First-principles data

Formula, Space group, System, Theory, Remark, Result
hexagonal diamond Sn, -, -, revTPSS, doubtful, density of states within about 0.2 eV of the Fermi energy 0.047 states/eV per atom
Ni3Sn3Sb, Cm, -, revPBE, -, density of states within about 0.2 eV of the Fermi energy 0.456 states/eV per atom
monoclinic RuCo₂, No. 12, -, LDA, -, density of states within about 0.2 eV of the Fermi energy 1.645 states/eV per atom; spin polarisation in the vicinity of the Fermi level -9.74 %; maximum site-projected spin moment 1.127 μ_B
Hf2N, P42/mnm, "+2.25% biaxial strain in the (001) plane, other dimensions held", PBEsol, -, density of states within about 0.2 eV of the Fermi energy 0.424 states/eV per atom; average of the two in-plane principal stresses (tension taken as positive) 10.01 GPa
rhombohedral Zr₄MoC₅, No. 166, under uniaxial strain of +2.4% in the [0001] direction, PBEsol, -, density of states within about 0.2 eV of the Fermi energy 0.237 states/eV per atom; strain energy E_s 8.051 meV per atom; applied uniaxial stress (σ > 0 for tension) 9.224 GPa
orthorhombic HfZr₂TaMo₂, No. 44, (001)-plane biaxial strain: -1.5%, PBEsol, -, density of states within about 0.2 eV of the Fermi energy 1.039 states/eV per atom; strain energy E_s 5.337 meV per atom; average of the two in-plane principal stresses (tension taken as positive) -3.059 GPa
SnGe3, P3m1, +1.6% biaxial strain in the (0001) plane, PBEsol+SOC, -, density of states within about 0.2 eV of the Fermi energy 0.094 states/eV per atom; strain energy E_s 5.427 meV per atom; average of the two in-plane principal stresses (tension taken as positive) 2.053 GPa
perovskite SrVO₃, -, "under biaxial strain of -1.5% in the (110) plane, other dimensions fixed", LDA, -, density of states within about 0.2 eV of the Fermi energy 0.321 states/eV per atom